Computed values

Boltzmann transport in two models of scattering (r2SCAN's bands fitted to HSE06's, with spin-orbit coupling) gives C11b tungsten disilicide a two-signed S(600 K) of 9 μV/K.
Boltzmann transport in two models of scattering (r2SCAN's bands fitted to HSE06's, with spin-orbit coupling) gives monoclinic Au2SbAsTe2 [P21/c] (temperature: 600, bands: hse06, doping: 19) a two-signed S(600 K) of -92 μV/K.
Boltzmann transport in two models of scattering (r2SCAN's bands fitted to HSE06's, with spin-orbit coupling) gives hexagonal yttrium bismuthide [P-6m2] a two-signed S(600 K) of 66 μV/K.
Boltzmann transport in two models of scattering (r2SCAN's bands fitted to HSE06's, with spin-orbit coupling) predicts that hexagonal scandium arsenide [P-6m2] has a two-signed S(600 K) of 60 μV/K.